Compound, Space group, Case, Functional, Result
BaHfAs2O8, No. 147, -, LDA, atomic volume 14.8 A^3/atom
TiTa3Si2, No. 42, +0.5% equibiaxial strain in (001), HSEsol, DOS within ~0.2 eV of EF 0.445 states/eV per atom; E(ε) − E(0) 1.079 meV atom⁻¹; half-trace of the in-plane stress tensor (compression negative) 2.253 GPa
zinc molybdate, No. 13, -, LC-ωPBE, softest optical mode frequency at q = 0 (negative if unstable) 85.91 cm-1
ZrGe2O6, No. 162, -, OFR2, enthalpy of formation -2.31 eV atom⁻¹